formula	symmetry	case	functional	remark	result
RbMgBiBr₆	P312, #149	using the CsMgBiBr₆ cell parameters	r²SCAN	-	min. optical phonon freq. at Γ (imag. as negative) 32.91 cm-1
strontium hexafluorosilicate (SrSiF₆)	R3̄, #148	-	GGA-PBEsol	doubtful: it relaxed to a cell whose proportions differ from the given one's by over 8%	min. optical phonon freq. at Γ (imag. as negative) 54.24 cm-1; average high-frequency dielectric constant 1.871; n∞ (orientational average) 1.368; optical birefringence (extraordinary minus ordinary) 0.002